Simulation summary

With CCSD(T)//ωB97X-D3(BJ), we obtain for gaseous BF3(PMe3) (name: trifluoro(trimethylphosphine)boron) (remark: not checked against measurements) an IE_v of 10.42 eV and an adiabatic ionisation energy (cation relaxes to weakly associated fragments) of 8.33 eV.

With harmonic transition-state theory on optB88-vdW//rev-vdW-DF2, we obtain for the ScSi(010) surface reaction cyclo[CCHCHCHCH](ad) → cyclo[CCCHCHCH](ad) + H(ad) (Sc/Si-terminated, axis convention c < a < b) (remark: the same calculation in rev-vdW-DF2 missed its lab check on barriers) a log10 of the rate constant of the forward reaction in s⁻¹ at 200 °C of 2.0, a log10 of the rate constant of the forward reaction in s⁻¹ at 300 °C of 4.0, a log10 of the rate constant of the forward reaction in s⁻¹ at 400 °C of 5.4 and a log10 of the reverse rate constant in s⁻¹ at 300 °C, per site at unit coverages of 3.7.

Calculations on interstitial H near the Si3N4/GaN(1-100) interface (host a-Si3N4, depth from interface 2: 4.6 Å, bonded neighbors: 1 N at q = +1, 1 Si at q = -1) with TASK (remark: one site in one model; the same calculation in HSE06 missed its lab check) yield a disproportionation energy U_eff for 2 D^q → D^(q+1) + D^(q−1), q = 0 of -4.62 eV.

With r2SCAN molecular dynamics, we obtain for the recoil ejection of O from the surface of fluorinated bixbyite Y2O3(111) with 3.1 bridging F per nm² (individual trajectory of oxygen recoiling perpendicularly outward from 1.78 Å below the slab's highest atom, initial kinetic energy 12.23 eV, 4 O–Y bonds to the surface, 0 K, 1.94 nm² cell) a rise in potential energy 4.48 fs into the simulation of 0.66 eV, a rise in potential energy 9.16 fs into the simulation of 2.02 eV, a rise in potential energy 13.35 fs into the simulation of 3.51 eV, a rise in potential energy 19 fs into the simulation of 5.38 eV, a rise in potential energy 25.59 fs into the simulation of 6.76 eV and a rise in potential energy 31.81 fs into the simulation of 7.61 eV.

With HSE06 on r2SCAN geometries, we obtain for a Zn atom (bonded to 3 O; 3.44 Å from the defect) at an O vacancy with one H 2.5 Å away (charge -1; as H on metal; the missing O was bonded to 2 Ga and 1 Zn; the metals nearest to the vacant site are Ga at 1.4 Å, Zn at 1.6 Å, Ga at 2.9 Å, Ga at 3.4 Å and Zn at 3.4 Å) in amorphous In-Ga-Zn oxide (In:Ga:Zn = 2:3:1) (remark: such values missed their lab check; a learned potential made the glass; metals trap two of the electrons, and in HSE06 such forms are almost never as stable as charge +1) a ⁶⁷Zn quadrupolar coupling constant C_Q of 58.9 MHz.

Calculations on magnesium substituting for silicon complexed with a carbon self-interstitial (Mg_{Si}–C_{i}) in 4H-silicon carbide (quasi-cubic (k) Si site, total magnetic moment 0 μB for q = +2 and 1 μB for q = +1, metastable configuration for q = +2) with HSE06 (remark: it has rearranged away from the named sites; the same atoms are lower as another defect) yield a (+2/+1) defect level above the top of the valence band of 0.37 eV and a (+2/+1) defect level below the bottom of the conduction band of 2.77 eV.

With binary-encounter-Bethe (BEB) theory on G0W0 levels//ωB97X-D3(BJ), we obtain for gaseous V(SH)4 (name: tetrakis(sulfanyl)vanadium) (remark: not checked against measurements) a k_iz (Maxwellian, T_e = 2 eV) of 7.8e-16 m³/s, a k_iz (Maxwellian, T_e = 3 eV) of 6e-15 m³/s, a k_iz (Maxwellian, T_e = 5 eV) of 3.6e-14 m³/s and a k_iz (Maxwellian, T_e = 10 eV) of 1.7e-13 m³/s.

With HSE06, we obtain for the iron interstitial (Fe_{i}) in ζ-niobium pentoxide (remark: a lower state may be missing; a further charge may be stable; this method missed its lab check) a lowest stable net charge of 0.00 e.

With r²SCAN, we obtain for a Si dangling bond (backed by three Si, a centre of the Pb family) near the interface of Si(110)/SiO2 system (0.9 Å into the Si from interface 1, total charge 0, reaction: Si• + H2 → Si-H + H) (remark: one path at one site in one model; the same calculation in HSE06 missed its lab check) a ΔE of reaction, isolated reactants to isolated products of 1.22 eV.

Calculations on the reaction O-H* + TaCl5 → O-TaCl4* + HCl (first ligand exchange) on La2O3 (0001) (hexagonal, hydroxylated, 10.0 OH/nm²) (surface cell area 1.20 nm²) with RPBE//r2SCAN+rVV10 (remark: not checked against measurements) yield an E(separated products) − E(separated reactants) of -1.23 eV, a reaction energy ΔE, separated reactants → adsorbed products (before desorption) of -1.30 eV and an E_des (product) of 0.08 eV.

With transition-state theory with Eckart tunneling on ωB97M-V//ωB97X-D3(BJ), we obtain for the protolytic cleavage of a ligand from In(CH3)3 by (CH3)3CNH2 yielding In((CH3)3CNH)(CH3)2 and CH4 in the gas phase (remark: this method missed its lab check on rates) a common logarithm of the high-pressure limiting rate coefficient in cm³ molecule⁻¹ s⁻¹ at 100 °C of -24.3, a common logarithm of the high-pressure limiting rate coefficient in cm³ molecule⁻¹ s⁻¹ at 200 °C of -22.6, a common logarithm of the high-pressure limiting rate coefficient in cm³ molecule⁻¹ s⁻¹ at 300 °C of -21.4 and a common logarithm of the high-pressure limiting rate coefficient in cm³ molecule⁻¹ s⁻¹ at 400 °C of -20.5.

With ωB97M-V/C-PCM//B3LYP-D4, we obtain for the H2F3⁻ pathway for Si–N cleavage of the SiO_xN_y model cluster Si(OSiH3)3-NHSiH3 in water (extra explicit waters: 3, etchant: 1 M, mechanism: associative) (remark: this method missed its lab check) a free energy of the product complex with respect to the isolated reactants at 25 °C of -7.6 kJ mol⁻¹.

Calculations on yttrium substituting for magnesium (Y_{Mg}) in normal spinel magnesium aluminate with DD-RSH-CAM (remark: a lower state may be missing; the host's gap may be too wide; the carriers may be the host's own; this method missed its lab check) yield a (+1/−1) defect level above the top of the valence band of 8.75 eV and a (+1/−1) defect level below the bottom of the conduction band of 0.49 eV.

With ωB97X-D3(BJ), we obtain for gaseous Zr(SiMe3)(OMe)3 (name: trimethoxo(trimethylsilyl)zirconium) a Zr partial atomic charge (Hirshfeld) of 0.72 e, a Hirshfeld charge of the Si(CH3)3 ligand of -0.14 e and a Hirshfeld charge summed over the atoms of a single methoxo ligand of -0.19 e.

Calculations on Li on Ga's site next to Ti on Ga's site in beta-Ga2O3 [C2/m] (charge 0, spin 1/2, on the Ga site with 4 O at a mean 1.84 Å and the Ga site with 6 O at a mean 2.00 Å, about C1 symmetry, nucleus: Ga with 6 O at 1.92 to 2.08 Å, 2.01 Å from the atom with the most spin) with HSE06 yield an atomic spin population (Voronoi partitioning) of -0.006 electrons, a s-projected spin magnetization within the atom's PAW sphere of -0.003 electrons and a p contribution to the site's PAW-sphere spin magnetisation of -0.006 electrons.

With RPBE//r2SCAN+rVV10, we obtain for the etch step *ZnF2 + HF(g) → *ZnF2-F + H (on 1 O), where F is shared with Zn and Zn (HF splitting its H-F bond) on wurtzite-structure ZnO(0001) fluorinated with 5.6 bridging F/nm² (1.08 nm² supercell) (remark: not checked against measurements; the polar slab has an unscreened field) a pre-reaction adsorption energy (negative = favorable) of -0.57 eV and a reaction energy ΔE_r (product relative to isolated reactants) of -0.23 eV.